Computed values

Crystal, Symmetry, Case, Theory, Remark, Result, experiment
PdPt2Ni, Pmmm, -, GGA-PBEsol, -, DOS within ~0.2 eV of EF 1.627 states/eV per atom; ⟨vF⟩ 2.667 10⁵ m/s; spin polarization near the Fermi level -39.58 %; highest spin moment of any atom 0.865 Bohr magnetons, -
TiAu4, I4/m, -, WC, doubtful: it includes the strain energy of another functional's geometry, enthalpy of formation -0.32 eV/atom, -
CuZnS2 (11-20), P3m1, 5.6 Å film, r²SCAN, -, theoretical energy band gap 0.00 eV, -
WCu (110), P4/mmm, 11.2 Å film, GGA-PBE, -, DOS within ~0.2 eV of EF 0.842 states/eV per atom, -
GeSe2, I-42d, "(110) surface, 12.9 Å film", HSEsol, -, conduction band minimum below the vacuum level 4.53 eV, -
Zn3TeN4, Pmn2_1, -, HSE06@PBE, -, theoretical energy band gap 1.72 eV, -
YSi2TaO8, I-4m2, "neutral silicon vacancy (site 1 of 2), 36-atom cell, from the pure elements", r²SCAN, -, formation enthalpy 14.18 eV, -
Zn2SnGeN4, Pc, -, r²SCAN, -, reciprocal of the direction-averaged inverse hole effective mass 0.379 mₑ, -
Pd6InPb, P4/mmm, -, MACE-MPA-0 (machine-learned potential), -, mean atomic volume 17.2 A^3/atom, -
InI (001), Cmcm, 14.1 Å film, GGA-PBEsol, -, average distance from each atom to its closest neighbor 3.180 Å; z_max − z_min of the slab's atomic positions 11.72 Å; closest atom–atom distance 3.152 Å, -
Sn2SiGe3, P3m1, "(11-20) surface, 8.4 Å film, hydrogen-capped", DFT-LDA, -, ionization energy 4.42 eV, -
galena (PbS), -, "neutral lead vacancy, 32-atom cell, S-rich", GGA-PBEsol, doubtful: it includes the strain energy of another functional's geometry, formation enthalpy 1.65 eV, -
Be2MnCo, Fm-3m, -, GGA-PBEsol, -, DOS within ~0.4 eV of EF 0.447 states/eV per atom; spin polarization near the Fermi level -31.25 %; highest spin moment of any atom 2.604 Bohr magnetons, -
alpha-cristobalite SiO2, P4_32_12, "tin incorporated on the silicon sublattice, 1 in 8", GGA-PBE, -, theoretical widest band gap in the vicinity of the Fermi level 4.117 eV; theoretical highest occupied to lowest unoccupied eigenvalue gap 4.117 eV, "undoped SiO2 (quartz, P3121): band gap = 9.0 eV (approximate)"
Cu2GaAlSe4, I-4, -, PBE0, -, theoretical widest band gap in the vicinity of the Fermi level 2.566 eV; theoretical highest occupied to lowest unoccupied eigenvalue gap 2.566 eV, "CuAl0.5Ga0.5Se2 (alloy): band gap = 2.21 eV (single crystal, 10 K, from A exciton series, wavelength-modulated reflectivity)"
W2Mo (100), C2/m, 9.5 Å film, PET-OMat-S (machine-learned potential), -, γ_surf 3.51 J m⁻², -